Calculated properties

Crystal & System & Functional & Remark & Result \\
\hline
an extra Ni atom in amorphous SiO2 of low density & charge +1, Fermi level at mid-gap, mean over cells' lowest sites & PBEsol on r²SCAN geometries & not checked against measurements; the glass is a bond-switching model & solution energy relative to bulk Ni 3.07 eV; insertion energy relative to an isolated Ni atom -2.39 eV \\
reaction H2* → 2 H* on Si-terminated NiSi2(111) precovered with 7.8 H per nm² & 1.15 nm² cell & r²SCAN+rVV10//rev-vdW-DF2 & not checked against measurements & reaction energy with each species adsorbed separately 0.06 eV \\